First-principles data

compound & space group & system & theory & remark & isotropic hyperfine interaction with the ²⁹Si nucleus [MHz] & b(²⁹Si) (A∥ = a + 2b) [MHz] \\
\hline
diamond cubic Si & Fd-3m & Sn on Si's site next to Zn on Si's site, charge -1, spin 1/2, about C3v symmetry, nucleus: Si with 4 Si at 2.35 to 2.36 Å, 5.89 Å from the atom with the most spin, mean of 3 alike & r2SCAN on HSE06 geometries & the isotropic part lacks core polarization & -21.6 & -4.04 \\
beta-Si3N4 & - & Si-site Ti (Ti_{Si}), charge -2, spin 1, about Cs symmetry, nucleus: Si with 4 N at 1.64 to 1.74 Å, 3.17 Å from the atom with the most spin & DD-PBE0 on HSE06 geometries & the isotropic part lacks core polarization & -11.5 & -0.79 \\
sinoite (Si2N2O) & - & complex of H in an interstitial position and Si-site P (H_{i}–P_{Si}), charge -1, spin 1/2, about C1 symmetry, nucleus: Si with 1 O at 1.62 Å and 3 N at 1.72 to 1.73 Å, 2.74 Å from the atom with the most spin & DD-PBE0 on HSE06 geometries & this charge is never the stable one; the isotropic part lacks core polarization & -8.96 & -0.88 \\
4H-SiC & P6_3mc & complex of a C self-interstitial and Si-site As (C_{i}–As_{Si}), 4H polytype, charge 0, spin 1/2, on the hexagonal site of Si, about Cs symmetry, nucleus: Si with 5 C at 1.85 to 2.16 Å, 2.16 Å from the atom with the most spin, mean of 2 alike & r2SCAN on HSE06 geometries & the isotropic part lacks core polarization & -37.4 & -3.01 \\
low quartz (SiO2) & - & complex of a Si-site vacancy and Si-site P (V_{Si}–P_{Si}), charge 0, spin 1/2, about C1 symmetry, nucleus: Si with 4 O at 1.60 to 1.69 Å, 2.44 Å from the atom with the most spin & DD-PBE0 on HSE06 geometries & the isotropic part lacks core polarization & 9.63 & 0.67 \\